Q: What does LC-ωPBE-D3(BJ)/SMD//B3LYP-D4 give for the aqueous cleavage of the Ge-Ge bond of Ge(GeH3)(SiH3)(OH)-GeH3 (a cluster model of SiGe) by HF (3 further explicit waters, etchant at 1 mol/L, direct path with no adduct) (remark: this method missed its lab check; the change with temperature is unreliable; ωB97M-V's barriers for Ge and SiGe are far above those from measured etch rates)?
A: The log10 k (Eyring, per bond, k in s⁻¹, 80 °C, 1 M etchant) is -10.3.

Task: estimate the rev-vdW-DF2//r2SCAN+rVV10 result for the etch step *HfCl3 + *O + HF(g) + H2O(g) → *HfCl3-F + *O-H + H2O(g) (HF splitting its H-F bond over HfCl3 and O, with H2O as the proton's relay) on chlorinated m-HfO2(-111) with 2.3 terminal and 6.9 bridging Cl per nm² (1.31 nm² cell) (remark: not checked against measurements; a barrierless path may exist; a better way to the gas may need less; a higher saddle may lie on the way; a lower path may exist; includes the strain of a crowded layer; the products lie above the transition state; the saddle covers only a later part of the step).
Answer: effective barrier including desorption, defined as the largest rise from any state to a later state 1.28 eV